Simulation summary

crystal; space group; case; theory; lowest zone-center optical phonon frequency (negative if imaginary) [cm^-1]
MgPd4Au4; I4/mmm; -; PET-OMat-S (machine-learned potential); 73.56
K2GeI4; I4/mmm; -; PET-OMAD-S (machine-learned potential); -30.63
Ta4MoSi3C8; P3m1; -; PET-OMat-S (machine-learned potential); 23.05
MnFe2PdNi2; P4mm; -; PBEsol; 95.29
Mn5Co; Amm2; -; PET-OMat-S (machine-learned potential); 141.0
MgTiGa2; P4/mmm; -; WC; 150.4
MoPt4; I4/mmm; -; EAM (force field); 57.19
Ta3CrAl2C2; P3m1; -; SevenNet-l3i5 (machine-learned potential); 48.69
Y6Ga3O2; I4/mmm; -; HSE06; 57.94
AuPbTeF; P4/nmm; -; BEEF-vdW; -50.17
Sc2Cu2Al2InSn; Cmmm; -; PET-MAD-S 1.6 (machine-learned potential); 68.09
Nb2Rh3; Immm; -; PET-MAD-S 1.6 (machine-learned potential); 84.14
CrTaNbN3; P3m1; -; PET-OMat-S (machine-learned potential); 86.42
beta-Mg2Si; -; +0.8% uniaxial strain along [111]; PBEsol+D3(BJ); 280.0
Ta10Si6C; P-31m; -; PET-OMat-S (machine-learned potential); 93.67
CuIn4; I41/a; -; PET-OMat-S (machine-learned potential); 20.49
CdHgSTe; P3m1; -; PBEsol; 23.76
Rh3In4; R-3m; -; PET-OMat-S (machine-learned potential); 76.64
Ca2TlGaN2; P4mm; -; SevenNet-0 (machine-learned potential); 60.43
BaMg2Si2O7; C2/c; +4.5% biaxial strain in the (001) plane; PBEsol; 33.68
C3H12GaN; R3m; at 2 GPa; r2SCAN+D3(BJ); -132.8
Ni5CuIn2; R-3m; -; PET-OMat-S (machine-learned potential); 64.53
TiNbPb2As2; P4mm; -; HSEsol; -36.95
Y2MgAl; P4/mmm; -; PBEsol; 112.8